{"formula": "Ta2Ir5Si", "sg": "I4/mmm", "xc": "DFT-r2SCAN", "net moment [μB/atom]": 0.00}
{"formula": "TaV4Mn", "sg": "F-43m", "case": "double counting: fixed, bands: r2scan, kelvin: 600", "xc": "r²SCAN+DMFT at 600 K with a fixed double counting, paramagnetic", "paramagnet's gap by DMFT [eV]": 0.0, "lasting local moment by DMFT [μB]": 1.04, "instantaneous local moment by DMFT [μB]": 2.46}
{"formula": "Ru2Pd3Sb5", "sg": "P21/m", "xc": "r²SCAN+rVV10", "volume [Å³/atom]": 19.2}
{"formula": "CaNbO3", "sg": "Pnma", "xc": "DFT-r2SCAN", "shear modulus [GPa]": 83, "Young's modulus [GPa]": 215}
{"formula": "Ag2ReCl6", "sg": "P-31m", "case": "start: r²SCAN", "xc": "spin-polarised G0W0 from r²SCAN", "margin from the conduction edge up to the lowest empty d level by G0W0 from r2SCAN [eV]": 0.00}
{"formula": "RuIrSe4", "sg": "Pnma", "xc": "r²SCAN+rVV10", "energy of formation [eV/atom]": -0.47}
{"formula": "CuSeS3", "sg": "P212121", "xc": "r²SCAN+rVV10", "energy of formation [eV/atom]": -0.09}
{"formula": "Ti2SeS2", "sg": "P-1", "xc": "r²SCAN+rVV10", "remark": "the magnetic order is undecided", "largest atomic moment [μB]": 0.08, "magnetisation [T]": 0.00, "size of the spin polarisation at Fermi level [%]": 7, "lead of parallel spins over the best other order [meV per magnetic atom]": 0.0}
{"formula": "Ti2RuAl", "sg": "P4/mmm", "xc": "DFT-PBEsol", "volume [Å³/atom]": 14.9}
{"formula": "AgRuO(PO4)", "sg": "P212121", "xc": "r²SCAN+rVV10", "largest atomic moment [μB]": 0.77, "magnetisation [T]": 0.00, "lead of parallel spins over the best other order [meV per magnetic atom]": -171}
{"formula": "ZnMoN2", "sg": "R3m", "xc": "DFT-r2SCAN", "bulk modulus [GPa]": 255}
{"formula": "Y2Co2Ru", "sg": "C2/c", "case": "double counting: fixed, bands: r2scan, kelvin: 600", "xc": "r²SCAN+DMFT at 600 K with a fixed double counting", "magnetic ions' share of the states at the poorer edge of the gap by DMFT, taken as 0 if there is no gap or a wide band sets it [%]": 0.00}
{"formula": "LiGaAl3As3Se2", "sg": "Imm2", "xc": "DFT-r2SCAN", "bulk modulus [GPa]": 57}
{"formula": "Cr2Se2S", "sg": "Pbcn", "case": "couplings: orders-hse06, transition: Curie, tesla: 5", "xc": "HSE06 fit to orders, Monte Carlo", "Curie temperature by the fit to orders in HSE06 [K]": 355}
{"formula": "AgAuIn2Te4", "sg": "P-42m", "xc": "DFT-r2SCAN", "bulk modulus [GPa]": 25}
{"formula": "NiIn2GeO6", "sg": "R3", "xc": "r²SCAN+U", "volume [Å³/atom]": 11.1}